r2SCAN ΔSCF run on m-hafnia, pair made of a substitutional Y impurity at the Hf site and Li at an interstitial site, charge 0, atom: Y with 7 O at 2.16 to 2.38 Å, part of the defect (remark: such values missed their lab check, which had only other elements) finished: Y 3d core-level shift with respect to Y_Hf in the -1 charge state = 0.32 eV, initial-state component of the Y 3d XPS chemical shift, referenced to yttrium substituting for hafnium in the -1 charge state = 0.32 eV, final-state contribution to the Y 3d core-level shift relative to Y on the Hf site in charge state -1 = 0.00 eV
HSE06 ΔSCF on r2SCAN geometries run on cubic Y2O3 (Ia-3), vanadium (V, which isn't a vacancy) on Y's site, charge +2, on the Y site with 6 O at 2.25 to 2.33 Å, atom: Y with 6 O at 2.21 to 2.54 Å, 4.0 Å from the defect (remark: such values missed their lab check, which had only other elements) finished: Y 3d core-level shift relative to the same site in the perfect crystal = 0.75 eV, ΔEB(Y 3d) relative to the perfect-crystal Y site average = 0.72 eV
HSE06 ΔSCF on r2SCAN geometries run on A-lanthana, pair made of a substitutional Sr impurity at the La site and a substitutional Y impurity at the La site, charge -1, atom: Y with 7 O at 2.22 to 2.76 Å, part of the defect (remark: such values missed their lab check, which had only other elements) finished: Y 3d core-level shift with respect to Y_La in the 0 charge state = -0.17 eV
PBEsol ΔSCF on r2SCAN geometries run on HfZrO4 (Pc), Sr on Hf's site next to Y on Hf's site, polar orthorhombic phase, Hf and Zr in alternate (001) planes, charge -1, atom: Y with 8 O at 2.11 to 2.61 Å, part of the defect (remark: such values missed their lab check, which had only other elements) finished: Y 3d core-level shift with respect to Y_Hf in the -1 charge state = 0.07 eV